Task: estimate the r²SCAN result for trigonal MgLaNi₂P₂ (magnesium lanthanum nickel phosphide) (P-3m1, No. 164) (biaxially strained by -0.5% in the (11-20) plane) (remark: without LO-TO splitting).
Answer: highest zone-center phonon frequency 320 cm⁻¹

Task: estimate the HSE result for BaGeAs2O8 (C2/m) (+1% biaxial strain in the (001) plane) (remark: without LO-TO splitting).
Answer: highest zone-center phonon frequency 955 cm⁻¹

Task: estimate the LDA result for cubic Sr-Zn compound Sr₄Zn (Pm-3m, No. 221) (using the Sr₄Ag cell parameters) (remark: without LO-TO splitting).
Answer: highest zone-center phonon frequency 166 cm⁻¹

Task: estimate the MACE-MPA-0 (machine-learned potential) result for Nb3Ga2 (P4/mbm) (remark: without LO-TO splitting).
Answer: highest zone-center phonon frequency 274 cm⁻¹

Task: estimate the r²SCAN result for monoclinic Cd₃Hg₂Se₃Te₂ (Cm, No. 8) (remark: without LO-TO splitting).
Answer: highest zone-center phonon frequency 184 cm⁻¹

Q: What does GGA-PBEsol give for rhombohedral YAuTe₂ (yttrium gold telluride) (R-3m, No. 166) (remark: without LO-TO splitting)?
A: The highest zone-center phonon frequency is 215 cm⁻¹.

Q: What does HSE give for orthorhombic Sr-Cu-Au-Bi compound Sr₆Cu₂AuBi₃ (Immm, No. 71) (remark: without LO-TO splitting)?
A: The highest zone-center phonon frequency is 127 cm⁻¹.

Q: What does MACE-MPA-0 (machine-learned potential) give for tetragonal Mg-Ti-Ga compound MgTiGa₆ (P4/mmm, No. 123) (remark: without LO-TO splitting)?
A: The highest zone-center phonon frequency is 229 cm⁻¹.

Task: estimate the r²SCAN+D3(BJ) result for HfTeSe (C2/m) (at 6 GPa) (remark: without LO-TO splitting).
Answer: highest zone-center phonon frequency 223 cm⁻¹

Task: estimate the GGA-PBEsol result for WCo3Al2 (P4/mmm) (-0.75% biaxial strain in the (001) plane) (remark: without LO-TO splitting).
Answer: highest zone-center phonon frequency 393 cm⁻¹

Task: estimate the r²SCAN result for ZnZrF6 (R-3) (remark: without LO-TO splitting).
Answer: highest zone-center phonon frequency 642 cm⁻¹

Task: estimate the HSE result for orthorhombic niobium digermanide (NbGe₂) (Fddd, No. 70) (remark: without LO-TO splitting).
Answer: highest zone-center phonon frequency 292 cm⁻¹

Task: estimate the GGA-PBEsol result for orthorhombic BeCd₂O₃ (beryllium cadmium oxide) (Imm2, No. 44) (biaxially strained by -2.4% in the (001) plane) (remark: without LO-TO splitting).
Answer: highest zone-center phonon frequency 756 cm⁻¹

Q: What does HSEsol give for Ti2Rh2BiAs (P-4m2) (remark: without LO-TO splitting)?
A: The highest zone-center phonon frequency is 301 cm⁻¹.

Q: What does GGA-PBEsol give for K2HgSnSe4 (I-42m) (at 1 GPa) (remark: without LO-TO splitting)?
A: The highest zone-center phonon frequency is 235 cm⁻¹.

Q: What does PET-OMAD-S (machine-learned potential) give for Sc5AlN6 (Pmmm) (remark: without LO-TO splitting)?
A: The highest zone-center phonon frequency is 699 cm⁻¹.

Task: estimate the r²SCAN result for monoclinic Cu₂HgSiS₄ (Pc, No. 7) (remark: without LO-TO splitting).
Answer: highest zone-center phonon frequency 512 cm⁻¹

Task: estimate the PET-OMat-S (machine-learned potential) result for monoclinic bismuth tetroxide (BiO₂) (C2/c, No. 15) (remark: without LO-TO splitting).
Answer: highest zone-center phonon frequency 624 cm⁻¹

Q: What does r²SCAN give for cubic calcium titanium oxide (remark: without LO-TO splitting)?
A: The highest zone-center phonon frequency is 589 cm⁻¹.

Q: What does r²SCAN give for FePTe (P21/c) (remark: without LO-TO splitting)?
A: The highest zone-center phonon frequency is 424 cm⁻¹.

Q: What does PET-OMat-S (machine-learned potential) give for tetragonal La-Zn-Al compound LaZn₃Al (I4mm, No. 107) (remark: without LO-TO splitting)?
A: The highest zone-center phonon frequency is 287 cm⁻¹.

Task: estimate the PET-MAD-S 1.6 (machine-learned potential) result for rhombohedral Ti₃Mo₃SnGe (titanium molybdenum tin germanide) (R3, No. 146) (remark: without LO-TO splitting).
Answer: highest zone-center phonon frequency 268 cm⁻¹

Task: estimate the GGA-PBEsol result for trigonal PtIrNi₂Si₂ (platinum iridium nickel silicide) (P3m1, No. 156) (remark: without LO-TO splitting).
Answer: highest zone-center phonon frequency 408 cm⁻¹

Task: estimate the rVV10 result for orthorhombic PbHgS₂ (lead mercury sulfide) (Amm2, No. 38) (using the PbSnS₂ cell parameters) (remark: without LO-TO splitting).
Answer: highest zone-center phonon frequency 197 cm⁻¹